First-principles data

Task: estimate the r2SCAN+D3(BJ) result for monoclinic PtMoSe3Te in Cm.
Answer: mean density of states in a window of roughly ±0.2 eV centred on EF 0.689 states/eV per atom

Task: estimate the DFT-PBEsol result for Ta4Mn3 in I4/mmm.
Answer: mean density of states in a window of roughly ±0.2 eV centred on EF 0.279 states/eV per atom

Q: What does hybrid DFT (HSE06) give for trigonal Cu2ErLaSi2 in P-3m1?
A: The mean density of states in a window of roughly ±0.2 eV centred on EF is 0.221 states/eV per atom, the spin polarization near the Fermi level is 9.93 % and the largest local magnetic moment (spin contribution) is 3.027 μB.

Q: What does TPSS give for CoAu5In2Bi2 in P3m1 (remark: doubtful)?
A: The mean density of states in a window of roughly ±0.2 eV centred on EF is 0.445 states/eV per atom.